First-principles data

We ran DFT (r2SCAN) on the B_i defect in AlV2C (P63/mmc) (lowest-energy site, B coordinated by 3 Al and 3 V) and found that its shortest B-Al distance is 2.05 Å, its shortest B-V distance is 2.41 Å and its distance of B from the nearest ideal Al site is 1.69 Å.